DFT results

Calculations on C adatom on Rh(111) already carrying 4.0 I atoms/nm² (1.01 nm² surface supercell) with RPBE//rev-vdW-DF2 (remark: the same calculation in rev-vdW-DF2 missed its lab check on clean surfaces) yield a ΔE_form (ref. CH4(g) and H2(g)) of 2.23 eV and an adsorption energy relative to that on the clean surface (positive = destabilized) of 0.46 eV.